First-principles data

formula  space group  case  theory  remark  result
CsKZnSn  Amm2  neutral vacancy on the Cs sublattice, 32-atom cell, from the pure elements  PET-OMat-S (machine-learned potential)  -  formation energy E_f 0.65 eV
(110)-oriented TiMnRhGe surface  F-43m  8.4 Å film  PBEsol  -  surface energy γ 2.18 J/m²
(110)-oriented ZrTi4Co surface  P4/mmm  4.2 Å film  PBEsol  -  ⟨dNN⟩ 2.522 Å; separation of the film's two opposite outermost atomic planes 2.091 Å; smallest interatomic separation 2.311 Å
Ta2WN3  P-6m2  neutral vacancy on the W sublattice, 24-atom cell, from the pure elements  HSE06  doubtful: it includes the strain energy of another functional's geometry  formation energy E_f -0.37 eV
(10-11)-oriented Co4Pd surface  R-3m  4.4 Å film  r2SCAN  -  vacuum work function 4.54 eV
(110)-oriented TiNiSb surface  F-43m  8.3 Å film  HISS  -  vacuum work function 4.43 eV
(010)-oriented Au2Al surface  Cmc21  13.3 Å film  HISS  -  vacuum work function 4.80 eV
Hf3ZrPd4Ge4  Cm  -  PET-OMAD-S (machine-learned potential)  -  cell volume per atom 17.1 A^3/atom